InxGa1−xP (x = 0.5)–In0.5Al0.5As0.8125P0.1875 heterointerface, strained to GaAs (001) / HSE06 with spin–orbit coupling / conduction band step from In0.5Ga0.5P to In0.5Al0.5As0.8125P0.1875 0.0148 eV / valence band step from In0.5Al0.5As0.8125P0.1875 to In0.5Ga0.5P -0.269 eV / theoretical E_g(In0.5Ga0.5P) 1.94 eV / theoretical E_g(In0.5Al0.5As0.8125P0.1875) 1.69 eV
Zn0.4375Mg0.5625S0.625Te0.375/MgS0.625Te0.375 on Zn0.4375Mg0.5625S0.625Te0.375(001) / HSE06 with spin–orbit coupling / conduction band step from Zn0.4375Mg0.5625S0.625Te0.375 to MgS0.625Te0.375 0.219 eV / valence band step from MgS0.625Te0.375 to Zn0.4375Mg0.5625S0.625Te0.375 -0.0442 eV / theoretical E_g(Zn0.4375Mg0.5625S0.625Te0.375) 2.46 eV / theoretical E_g(MgS0.625Te0.375) 2.64 eV
Ge–Si1−xGex (x = 0.8125) heterointerface, strained to Ge0.875Sn0.125 (110) / HSE06 with spin–orbit coupling / conduction band step from Ge to Si0.1875Ge0.8125 -0.00653 eV / valence band step from Si0.1875Ge0.8125 to Ge 0.0976 eV / theoretical E_g(Ge) 0.335 eV / theoretical E_g(Si0.1875Ge0.8125) 0.426 eV
GaSb/Al0.875Ga0.125Sb on AlAs0.125Sb0.875(001) / HSE06 with spin–orbit coupling / conduction band step from GaSb to Al0.875Ga0.125Sb 0.397 eV / valence band step from Al0.875Ga0.125Sb to GaSb 0.388 eV / theoretical E_g(GaSb) 0.598 eV / theoretical E_g(Al0.875Ga0.125Sb) 1.38 eV
LaxY1−xInO3 (x = 0.5)–LaScO3 heterointerface, strained to Ba0.5Sr0.5Zr0.5Sn0.5O3 (001) / a dielectric-dependent hybrid with spin–orbit coupling (remark: this method failed a lab check: barrier for electrons) / conduction band step from La0.5Y0.5InO3 to LaScO3 1.31 eV
AlAs1−xSbx (x = 0.125)–AlAs1−xSbx (x = 0.0625) heterointerface, strained to GaAs (001) / HSE06 with spin–orbit coupling / conduction band step from AlAs0.875Sb0.125 to AlAs0.9375Sb0.0625 0.0232 eV / valence band step from AlAs0.9375Sb0.0625 to AlAs0.875Sb0.125 0.131 eV / theoretical E_g(AlAs0.875Sb0.125) 1.62 eV / theoretical E_g(AlAs0.9375Sb0.0625) 1.78 eV
Al0.9375Ga0.0625As0.375Sb0.625–In0.75Ga0.25As0.875Sb0.125 heterointerface, strained to In0.75Al0.25As (001) / HSE06 with spin–orbit coupling / conduction band step from Al0.9375Ga0.0625As0.375Sb0.625 to In0.75Ga0.25As0.875Sb0.125 -1.10 eV / valence band step from In0.75Ga0.25As0.875Sb0.125 to Al0.9375Ga0.0625As0.375Sb0.625 -0.118 eV / theoretical E_g(Al0.9375Ga0.0625As0.375Sb0.625) 1.47 eV / theoretical E_g(In0.75Ga0.25As0.875Sb0.125) 0.254 eV
InxGa1−xP (x = 0.5625)–InxGa1−xAs (x = 0.5) heterointerface, strained to AlAs0.6875Sb0.3125 (110) / HSE06 with spin–orbit coupling / conduction band step from In0.5625Ga0.4375P to In0.5Ga0.5As -0.277 eV / valence band step from In0.5Ga0.5As to In0.5625Ga0.4375P -0.420 eV / theoretical E_g(In0.5625Ga0.4375P) 1.42 eV / theoretical E_g(In0.5Ga0.5As) 0.722 eV
ZnSe–ZnxMg1−xSe (x = 0.5) heterointerface, strained to ZnS0.4375Te0.5625 (001) / HSE06 with spin–orbit coupling / conduction band step from ZnSe to Zn0.5Mg0.5Se 0.213 eV / valence band step from Zn0.5Mg0.5Se to ZnSe 0.484 eV / theoretical E_g(ZnSe) 2.17 eV / theoretical E_g(Zn0.5Mg0.5Se) 2.86 eV
MgS1−xTex (x = 0.6875)–ZnxMg1−xTe (x = 0.6875) heterointerface, strained to MgS0.3125Te0.6875 (110) / HSE06 with spin–orbit coupling / conduction band step from MgS0.3125Te0.6875 to Zn0.6875Mg0.3125Te 0.0916 eV / valence band step from Zn0.6875Mg0.3125Te to MgS0.3125Te0.6875 -0.608 eV / theoretical E_g(MgS0.3125Te0.6875) 2.72 eV / theoretical E_g(Zn0.6875Mg0.3125Te) 2.20 eV
BaTiO3–PbTiO3 heterointerface, strained to SrTiO3 (001) / a dielectric-dependent hybrid with spin–orbit coupling (remark: this method failed a lab check: barrier for electrons) / conduction band step from BaTiO3 to PbTiO3 0.0928 eV
Al0.125Ga0.875As0.625P0.375–GaAs1−xPx (x = 0.125) heterointerface, strained to GaAs (001) / HSE06 with spin–orbit coupling / conduction band step from Al0.125Ga0.875As0.625P0.375 to GaAs0.875P0.125 -0.188 eV / valence band step from GaAs0.875P0.125 to Al0.125Ga0.875As0.625P0.375 -0.146 eV / theoretical E_g(Al0.125Ga0.875As0.625P0.375) 1.73 eV / theoretical E_g(GaAs0.875P0.125) 1.40 eV